Q: What does HSE06 on r2SCAN geometries give for the recoil ejection of H3O from the surface of initially bare amorphous HfO2, then modified (added HBr: 10.0 per nm²) (kick along the outward normal to the group H3O as a whole, which has no covalent bonds to the surface and whose O lies 1.36 Å below the highest atom, 1.19 nm² cell at 0 K) (remark: not checked against measurements; it's an ion on the surface but leaves neutral, so this includes moving an electron; a learned potential made the glass)?
A: The frozen-atom removal energy (to take neutral H3O far away with every atom frozen) is 5.77 eV.

Q: What does transition-state theory on HSE06-D3(BJ)//r2SCAN+rVV10 with a CCSD(T) cluster correction give for the reaction O-H* + O-SiH3* → (O)2SiH2* + H2 (later ligand exchange; following O-H* + SiH3(NiPr2) → O-SiH3* + HNiPr2; the grafted Si is bonded to one O of the surface) on OH-terminated α-cristobalite SiO2(101) with 4.9 OH nm⁻² as single silanols (1.63 nm² supercell) (remark: r2SCAN+rVV10 missed its lab check on barriers)?
A: The log10 of the rate constant of crossing the barrier in s⁻¹ (100 °C) is -13.0, the log10 of the rate constant of crossing the barrier in s⁻¹ (200 °C) is -7.9, the log10 of the rate constant of crossing the barrier in s⁻¹ (300 °C) is -4.6 and the log10 of the rate constant of crossing the barrier in s⁻¹ (400 °C) is -2.2.